First-principles data

We ran r²SCAN on the polar-face SiO2/4H-SiC interface with a C adatom dangling bond over a second-layer C, backed by three Si (0.5 Å into the amorphous SiO2 from interface 1, the Si face, (0001), of 4H-SiC against SiO2, total charge +1, reaction: among the atoms of C-H + H on an anion, a step that breaks C-H and C-H and forms C-C, Si-C and H-H) (remark: one path at one site in one model; the same calculation in HSE06 missed its lab check) and found that its initial-state energy relative to the neutral DB, H2 gas and a hole at the 4H-SiC valence-band edge is -4.02 eV and its final-state energy referenced to the neutral dangling bond on its own, gaseous H2 and a hole at the valence-band top of 4H-SiC is -2.01 eV.